r2SCAN+rVV10 gives a free-standing (001) film of 6 cation layers cut from anatase (I41/amd) TiO2 (2×2 cell, with 1 × (O replaced by 2 Cl) on each face per 57 Å² cell) (remark: not checked against measurements) a tensile (+) or compressive (−) surface stress along the cell's 7.55 Å axis of -0.82 N/m, a surface stress component perpendicular to the 7.55 Å axis (positive in tension) of 2.53 N/m and a surface shear stress magnitude along the 7.55 Å cell vector of 0.00 N/m.